Calculated properties

Calculations on BaSrZr2O6 (P4/mmm) with optB88-vdW yield a volume of 14.8 Å³/atom.

With DFT-PBEsol, we obtain for CoMn(110) surface (Pm$\bar{3}$m, no. 221) (9.9 Å thick) a surface energy of 2.79 J/m2.

Calculations on NbTiO$_{4}$(100) surface (Cmmm, no. 65) (6.6 Å thick) with DFT-PBE (remark: doubtful: it includes the strain energy of another functional's geometry) yield a surface energy of 0.38 J/m2.

With mBJ, we obtain for SnSi$_{5}$ (P2$_{1}$/m, no. 11) a hole mass (harmonic mean over directions) of 0.281 m_e.